Calculated properties

[r²SCAN-D4/SMD//B3LYP-D4] P-O bond-breaking step in PSG wet etching by aqueous H3PO4 (cluster model PO(OH)2-OSi(OH)3), 3 further explicit waters, etchant at 1 mol/L, an alternative to the lowest path found, dissociative path (remark: this method missed its lab check; rough, as a constrained structure stands in for a saddle): Gibbs free energy barrier at 25 °C (largest rise from the reactants or any preceding minimum) = 152.5 kJ/mol
[r²SCAN-D4/SMD//B3LYP-D4] the aqueous cleavage of the Ge-O bond of GeH3-OH by HF, 3 further explicit waters, etchant at 1 mol/L, associative path (remark: this method missed its lab check): Gibbs free energy barrier at 25 °C (largest rise from the reactants or any preceding minimum) = 53.7 kJ/mol, log10 of the Eyring rate constant per bond (s⁻¹) at 25 °C and 1 M etchant = 3.4
[PBE0-D3(BJ)/SMD//B3LYP-D4] splitting of the Ge–H bond in GeH(GeH3)2–H (a cluster mimicking Ge) on reaction with HF under aqueous conditions, direct mechanism with no adduct intermediate, 4 additional explicit waters, etchant concentration 1 mol/L (remark: this method missed its lab check; ωB97M-V's barriers for Ge and SiGe are far above those from measured etch rates): Gibbs free energy barrier at 25 °C (largest rise from the reactants or any preceding minimum) = 138.7 kJ/mol, log10 of the Eyring rate constant per bond (s⁻¹) at 25 °C and 1 M etchant = -11.5
[PBE0-D3(BJ)/SMD//B3LYP-D4] cleavage of the Si–Br bond in SiH2(SiH3)–Br (a cluster model of halogen-etched silicon) by HF in aqueous solution, with 3 extra explicit water molecules and 1 M etchant, via an associative route (remark: this method missed its lab check; rough, as its top isn't a saddle): Gibbs free energy barrier at 25 °C (largest rise from the reactants or any preceding minimum) = 37.1 kJ/mol, log10 of the Eyring rate constant per bond (s⁻¹) at 25 °C and 1 M etchant = 6.3
[ωB97M-V/SMD//B3LYP-D4] rupture of the silicon–oxygen bond of the low-k organosilicate model compound Si(CH3)(OH)2-OSiH3 by the NH2O⁻ anion in an aqueous medium, with 3 extra explicit water molecules and 1 M etchant, via an associative route (remark: this method missed its lab check): Gibbs free energy barrier at 25 °C (largest rise from the reactants or any preceding minimum) = 56.0 kJ/mol, log10 of the Eyring rate constant per bond (s⁻¹) at 25 °C and 1 M etchant = 3.0, log10 of the dilute-limit bimolecular TST rate constant per bond in M⁻¹ s⁻¹ at 25 °C = 7.4
[DLPNO-CCSD(T)/CBS//B3LYP-D4 plus ωB97M-V/SMD solvation] splitting of the silicon model compound Si(OH)2F-SiH3 at the Si-Si bond by the F⁻ anion in water, explicit solvation by 3 further H2O, 1 mol dm⁻³ etchant, associative mechanism as an alternative to the lowest route found (remark: this method missed its lab check): Gibbs free energy barrier at 25 °C (largest rise from the reactants or any preceding minimum) = 57.5 kJ/mol
[ωB97M-V/C-PCM//B3LYP-D4] aqueous oxidation of the Si-Si bond of Si(OH)-Si under the dimer of a nine-atom cage cut from Si(100) and capped with H (a cluster model of silicon) by peracetic acid, 3 additional explicit water molecules, 1 M etchant, single-step oxidation, alternative to the lowest pathway found (remark: this method missed its lab check): Gibbs free energy barrier at 25 °C (largest rise from the reactants or any preceding minimum) = 98.7 kJ/mol
[PBE0-D3(BJ)/SMD//B3LYP-D4] H2PO4⁻-assisted hydrolysis of the Si–O bond in SiF3-OSiH3 (SiO2 cluster model) in aqueous solution, with 3 extra explicit water molecules and 1 M etchant, via an associative route (remark: this method missed its lab check): largest free energy barrier at 25 °C measured from the reactants or any preceding on- or off-pathway minimum = 47.7 kJ/mol, log10 of the Eyring rate constant per bond (s⁻¹) at 25 °C and 1 M etchant = 4.4
[PBE0-D3(BJ)/SMD//B3LYP-D4] aqueous cleavage of the Si-O bond of Si(CH2NH2)(OH)2-OSiH3 (a cluster model of a low-k film or a silane's monolayer) by OH⁻, explicit solvation by 3 further H2O, 1 mol dm⁻³ etchant, associative mechanism as an alternative to the lowest route found (remark: this method missed its lab check): Gibbs free energy barrier at 25 °C (largest rise from the reactants or any preceding minimum) = 73.0 kJ/mol
[r²SCAN-D4/SMD//B3LYP-D4] aqueous cleavage of the Si-O bond of Si(OSiH3)2(OH)-OSiH3 (a cluster model of SiO2) by water (helped by NH4⁺), explicit solvation by 3 further H2O, 1 mol dm⁻³ etchant, associative mechanism as an alternative to the lowest route found (remark: this method missed its lab check): Gibbs free energy barrier at 25 °C (largest rise from the reactants or any preceding minimum) = 81.9 kJ/mol
[ωB97M-V/SMD//B3LYP-D4] HO2⁻ oxidation of the silicon–hydrogen bond of Si(OH)F2-H in aqueous medium, 3 additional explicit water molecules, 1 M etchant, stepwise oxidation (remark: this method missed its lab check; probably too high, as this functional overestimates saddles with a long O-O bond): largest free energy barrier at 25 °C measured from the reactants or any preceding on- or off-pathway minimum = 83.0 kJ/mol, log10 of the Eyring rate constant per bond (s⁻¹) at 25 °C and 1 M etchant = -1.7, log10 of the dilute-limit bimolecular TST rate constant per bond in M⁻¹ s⁻¹ at 25 °C = 7.3
[ωB97M-V/SMD//B3LYP-D4] wet-chemical oxidation of the Ge-H bond in a Ge(SiH3)2F-H cluster representing SiGe by aqueous HO2⁻, 3 additional explicit water molecules, 1 M etchant, stepwise oxidation (remark: this method missed its lab check; probably too high, as this functional overestimates saddles with a long O-O bond; ωB97M-V's barriers for Ge and SiGe are far above those from measured etch rates): Gibbs free energy barrier at 25 °C (largest rise from the reactants or any preceding minimum) = 117.6 kJ/mol, log10 of the Eyring rate constant per bond (s⁻¹) at 25 °C and 1 M etchant = -7.8, log10 of the dilute-limit bimolecular TST rate constant per bond in M⁻¹ s⁻¹ at 25 °C = -4.4
[r²SCAN-D4/SMD//B3LYP-D4] NH2O⁻-mediated Si–Ge bond scission in the SiGe model cluster SiH2(GeH3)-GeH3 in water, with 3 extra explicit water molecules and 1 M etchant, via an associative route (remark: this method missed its lab check; ωB97M-V's barriers for Ge and SiGe are far above those from measured etch rates): Gibbs free energy barrier at 25 °C (largest rise from the reactants or any preceding minimum) = 57.2 kJ/mol, log10 of the Eyring rate constant per bond (s⁻¹) at 25 °C and 1 M etchant = 2.8
[LC-ωPBE-D3(BJ)/SMD//B3LYP-D4] Ti–O bond cleavage in Ti(OH)2F-OTi(OH)3 (a cluster model of TiO2) by HF together with H3O⁺ in aqueous solution, explicit solvation by 3 extra waters, 1 molar etchant in preassociated form, bond from metal to entering group formed first (remark: this method missed its lab check; the metal has fewer neighbors than in many solids, so may react far more easily than its film; the metal may hold too few waters; ωB97M-V's barriers on metals are below measured ones; forms with a further bridge, which can be much lower, were left out): Gibbs free energy barrier at 25 °C (largest rise from the reactants or any preceding minimum) = 56.1 kJ/mol, common logarithm of the transition-state theory (TST) rate per bond per second with 1 molar pre-associated etchant at 25 °C = 3.0
[r²SCAN-D4/SMD//B3LYP-D4] aqueous cleavage of the Si-O bond of Si(OH)2-O in the ring Si(OH)2O(SiH2O) (a cluster model of strained SiO2) by acid hydrolysis with H3O⁺, explicit solvation by 3 further H2O, 1 mol dm⁻³ etchant, associative mechanism as an alternative to the lowest route found (remark: this method missed its lab check; probably too high, as the hydronium must stay beside the bond): Gibbs free energy barrier at 25 °C (largest rise from the reactants or any preceding minimum) = 45.9 kJ/mol
[PBE0-D3(BJ)/SMD//B3LYP-D4] aqueous cleavage of the Si-H bond of Si(SiH3)(PH2)(OH)-H (a cluster model of silicon with phosphorus) by OH⁻, explicit solvation by 3 further H2O, 1 mol dm⁻³ etchant, associative mechanism as an alternative to the lowest route found (remark: this method missed its lab check): Gibbs free energy barrier at 25 °C (largest rise from the reactants or any preceding minimum) = 59.3 kJ/mol